Calculated properties

DFT-r2SCAN run on Ga2 O9 Sn2 Ti2 (space group #4) finished: ρ = 5.18 g/cm^3, cohesion energy = 5.49 eV atom⁻¹
r²SCAN+U run on Bi1 Mn7 O24 Y8 (space group #2) finished: ρ = 5.92 g/cm^3, ΔE vs. competing phases = 60 meV per atom
DFT-r2SCAN run on Mo1 Na4 O5 (space group #2) finished: ρ = 3.58 g/cm^3, ΔE vs. competing phases = -84 meV per atom, cohesion energy = 4.47 eV atom⁻¹
DFT-r2SCAN run on Ni3Pt7 (space group C2/m) finished: ρ = 18.15 g/cm^3, ΔE vs. competing phases = 22 meV per atom, cohesion energy = 5.47 eV atom⁻¹, total DOS at the Fermi energy = 0.99 per eV per atom